Calculated properties

With r²SCAN+D4, we obtain for La2AuCuSe4 (Pma2) (remark: doubtful: it includes the strain energy of another functional's geometry) a formation energy of -1.51 eV/atom.
With MACE-MPA-0 (machine-learned potential), we obtain for v_N^0 (site 4 of 4) in SiGe2N4 (P21/m) (28-atom cell, from the pure elements) a formation energy of 2.12 eV.
Calculations on As_Se in Cd2SeTe (P3m1) (1 in 9) with r2SCAN yield a theoretical widest gap near the Fermi level of 0.743 eV and a theoretical gap between filled and empty levels of 0.000 eV.
With rSCAN, we obtain for Sc_In^0 in Sc2InN3 (Immm) (30-atom cell, from the pure elements) (remark: doubtful: it includes the strain energy of another functional's geometry) a formation energy of -4.68 eV.